Task: estimate the PBEsol result for Cu3Sn [P6_3/mmc] (-1.5% uniaxial strain along [1-100]) (remark: doubtful: the k-mesh, or the interpolation on it, may be too coarse).
Answer: strain energy Es 0.626 meV per atom